At the DFT (r2SCAN) level, In on Hf's site next to In on Hf's site in monoclinic HfO2 in P21/c (charge 0) (remark: such values missed their lab check) shows an O 1s EB(defective) − EB(pristine) in the initial-state picture for an atom 5.4 Å from the defect centre of 0.17 eV and an O 1s EB(defective) − EB(pristine) in the initial-state picture for an atom 5.7 Å from the defect centre of 0.20 eV.
At the DFT (r2SCAN) level, a defect pair of titanium at the zirconium position and strontium at the zirconium position in monoclinic ZrO2 (charge -2) (remark: such values missed their lab check) shows an O 1s EB(defective) − EB(pristine) in the initial-state picture for an atom 0.9 Å from the defect centre of -0.21 eV, an O 1s EB(defective) − EB(pristine) in the initial-state picture for an atom 2.2 Å from the defect centre of -0.06 eV, an O 1s EB(defective) − EB(pristine) in the initial-state picture for an atom 2.4 Å from the defect centre of 0.02 eV, an O 1s EB(defective) − EB(pristine) in the initial-state picture for an atom 2.6 Å from the defect centre of -0.65 eV, an initial-state O 1s core-level binding-energy shift relative to the perfect crystal (single atom 3.1 Å from the defect center, lower value of the 2 inequivalent sites at that distance) of -0.54 eV and an O 1s BE shift vs. defect-free bulk in the initial-state approximation (single atom 3.1 Å from the defect centre, higher-valued of 2 environments at this distance) of -0.34 eV.
At the DFT (r2SCAN) level, Al on Zn's site next to Cu on Zn's site in wurtzite ZnO in P63mc (charge 0) (remark: such values missed their lab check) shows an O 1s EB(defective) − EB(pristine) in the initial-state picture for an atom 1.2 Å from the defect centre of -0.35 eV, an O 1s EB(defective) − EB(pristine) in the initial-state picture for an atom 2.4 Å from the defect centre of -0.16 eV, an initial-state O 1s core-level binding-energy shift relative to the perfect crystal (single atom 2.5 Å from the defect center, lower value of the 2 inequivalent sites at that distance) of -0.49 eV, an O 1s BE shift vs. defect-free bulk in the initial-state approximation (single atom 2.5 Å from the defect centre, higher-valued of 2 environments at this distance) of 0.37 eV, an O 1s EB(defective) − EB(pristine) in the initial-state picture for an atom 2.6 Å from the defect centre of 0.33 eV and an initial-state O 1s core-level binding-energy shift relative to the perfect crystal (single atom 3.4 Å from the defect center, lower value of the 2 inequivalent sites at that distance) of -0.19 eV.
According to DFT (r2SCAN), a defect pair of tungsten at the hafnium position and carbon at the oxygen position in ordered Hf0.5Zr0.5O2 in Pc, monoclinic (polar orthorhombic phase, Hf and Zr in alternate (001) planes, charge -2, on the O site with 2 Hf at 2.13 to 2.25 Å and 2 Zr at 2.13 to 2.26 Å) (remark: such values missed their lab check) has an initial-state O 1s core-level binding-energy shift relative to the perfect crystal (single atom 3.2 Å from the defect center, lower value of the 2 inequivalent sites at that distance) of -0.39 eV, an O 1s BE shift vs. defect-free bulk in the initial-state approximation (single atom 3.2 Å from the defect centre, higher-valued of 2 environments at this distance) of -0.29 eV, an O 1s EB(defective) − EB(pristine) in the initial-state picture for an atom 3.4 Å from the defect centre of -0.25 eV and an O 1s EB(defective) − EB(pristine) in the initial-state picture for an atom 3.6 Å from the defect centre of -0.32 eV.
According to DFT (r2SCAN), a defect pair of a missing scandium atom and a missing oxygen atom in cubic Sc2O3 (charge -3, on the Sc site with 6 O at 2.12 Å) (remark: such values missed their lab check) has an O 1s EB(defective) − EB(pristine) in the initial-state picture for an atom 3.5 Å from the defect centre of -0.55 eV.